At the r²SCAN level, Na₂Tl₂MnO₆ (C2/m) shows an average Bader volume of Na of 8.7 Å^3, an average Bader volume of Tl of 16.4 Å^3, an average Bader volume of Mn of 6.8 Å^3 and an average Bader volume of O of 15.1 Å^3.

At the r2SCAN+U+rVV10 level, PbFe₂I₈ (C2/m) shows an average Bader volume of Pb of 26.8 Å^3, an average Bader volume of Fe of 14.1 Å^3 and an average Bader volume of I of 49.9 Å^3.

According to r2SCAN+rVV10, Ba4As2Cl (R-3m) has an average Bader volume of Ba of 42.3 Å^3, an average Bader volume of As of 48.2 Å^3 and an average Bader volume of Cl of 36.6 Å^3.

According to r²SCAN, Ti₂NbPt (Ama2) has an average Bader volume of Ti of 11.2 Å^3, an average Bader volume of Nb of 16.9 Å^3 and an average Bader volume of Pt of 26.1 Å^3.

At the r2SCAN+U level, CdInPuBr6 (P-31c) shows an average Bader volume of Cd of 17.2 Å^3, an average Bader volume of In of 33.1 Å^3, an average Bader volume of Pu of 21.8 Å^3 and an average Bader volume of Br of 41.2 Å^3.

According to r²SCAN, Li₄U₃NpS₈ (R3̄m) has an average Bader volume of Li of 4.0 Å^3, an average Bader volume of U of 20.7 Å^3, an average Bader volume of Np of 20.7 Å^3 and an average Bader volume of S of 30.2 Å^3.

According to r²SCAN, Zr₆FeSi₂ (P6̄2m) has an average Bader volume of Zr of 17.1 Å^3, an average Bader volume of Fe of 22.2 Å^3 and an average Bader volume of Si of 25.4 Å^3.

According to r2SCAN+U, Na₄Ce₂Cl₉ (P3̄c1) has an average Bader volume of Na of 9.5 Å^3, an average Bader volume of Ce of 22.3 Å^3 and an average Bader volume of Cl of 36.3 Å^3.

According to r2SCAN+rVV10, RaTe2 (C2/c) has an average Bader volume of Ra of 33.8 Å^3 and an average Bader volume of Te of 47.9 Å^3.

According to r²SCAN, V₅Zn (C2/m) has an average Bader volume of V of 12.9 Å^3 and an average Bader volume of Zn of 15.8 Å^3.

At the r²SCAN level, AgGe₂SiP₄ (Fmm2) shows an average Bader volume of Ag of 20.9 Å^3, an average Bader volume of Ge of 17.5 Å^3, an average Bader volume of Si of 9.1 Å^3 and an average Bader volume of P of 24.4 Å^3.

At the r²SCAN level, K₂NaIrO₄ (I4̄) shows an average Bader volume of K of 18.7 Å^3, an average Bader volume of Na of 9.6 Å^3, an average Bader volume of Ir of 19.3 Å^3 and an average Bader volume of O of 16.8 Å^3.

At the r²SCAN level, SrMg₅Pd₂ (Immm) shows an average Bader volume of Sr of 22.0 Å^3, an average Bader volume of Mg of 11.7 Å^3 and an average Bader volume of Pd of 51.4 Å^3.

At the r²SCAN level, CaYSc (C2/m) shows an average Bader volume of Ca of 21.0 Å^3, an average Bader volume of Y of 38.2 Å^3 and an average Bader volume of Sc of 36.0 Å^3.

At the r2SCAN+rVV10 level, Y₂Au₂Bi (P4/mbm) shows an average Bader volume of Y of 15.9 Å^3, an average Bader volume of Au of 28.2 Å^3 and an average Bader volume of Bi of 32.4 Å^3.

At the r2SCAN+rVV10 level, SrNbP (P4/nmm) shows an average Bader volume of Sr of 32.0 Å^3, an average Bader volume of Nb of 16.4 Å^3 and an average Bader volume of P of 29.4 Å^3.